Calculated properties

| Formula | Symmetry | System | Method | Theoretical E_gap [eV] | expt. |
|---|---|---|---|---|---|
| lead hafnium titanium oxide Pb3HfTi2O9 | Cmmm | under 6 GPa | r2SCAN | 2.44 | - |
| hafnium zirconium sulfide Hf4ZrS10 | - | atomically thin sheet, uniaxial ΔL/L_0 = +2% along the in-plane direction orthogonal to a shortest lattice vector | PBE | 1.17 | - |
| intermetallic PtNi2 | C2/m | - | PBEsol | 0.00 | - |
| zinc-blende GaN | F-43m | - | GW (G₀W₀@LDA) | 3.05 | band gap 3.3 eV (zincblende, low temperature) |